First-principles data

r2SCAN+rVV10 run on amorphous CaMgSi2O6, reaction Si-O + H2O → Si-OH + H-O of one molecule with one Si-O bond, at one 1.68 Å bond picked as typical, with the attacked Si bonded to 4 O, and the leaving O to 2 Si and 1 Ca at angles of 89° and 124° to the bond, before the molecule comes (remark: a learned potential made the glass) finished: net atomic charge on the attacked Si (Bader) = 3.21 e, Bader charge of the leaving oxygen = -1.66 e